Calculated properties

Task: estimate the DFT-r2SCAN result for a Zn atom (bonded to 4 O; to 5 O without the defect; 2.38 Å from the defect) at an O vacancy holding one H (charge -1; as H on metal; the missing O was bonded to 3 In and 1 Zn; nearest metals Zn at 1.5 Å, Zn at 1.7 Å, Zn at 1.8 Å, Zn at 2.4 Å and Zn at 3.2 Å) in amorphous InGaZnO4 (remark: such values missed their lab check; a learned potential made the glass; metals trap two of the electrons, and in HSE06 such forms are almost never as stable as charge +1; includes a lasting rearrangement of the glass).
Answer: quadrupole coupling C_Q of ⁶⁷Zn 26.8 MHz and field-gradient asymmetry η 0.29